Calculations on L12 Cu3Au with r2SCAN yield an electrons per atom (filled shells, Cu 3d) of 9.8, a band centre from the Fermi level (filled shells, Cu 3d) of -2.78 eV, an electrons per atom (filled shells, Au 5d) of 9.7 and a band centre from the Fermi level (filled shells, Au 5d) of -5.32 eV.
With r2SCAN, we obtain for CaY3 (P-6m2, No. 187) an electrons per atom (filled shells, Y 4d) of 2.1 and a band centre from the Fermi level (filled shells, Y 4d) of -0.91 eV.